Calculated properties

[HSE06 on r2SCAN geometries] amorphous Ga-Zn mixed oxide with a molar Ga-to-Zn ratio of 1:1, Ga atom (bonded to 4 O; 3.30 Å from the defect) at an O vacancy holding two H (charge 0; as two H on metals; the missing O was bonded to 2 Ga and 1 Zn; nearest metals Ga at 1.8 Å, Ga at 2.1 Å, Zn at 2.1 Å, Ga at 3.5 Å and Zn at 3.7 Å) (remark: such values missed their lab check; a learned potential made the glass): C_Q(⁷¹Ga) = 24.1 MHz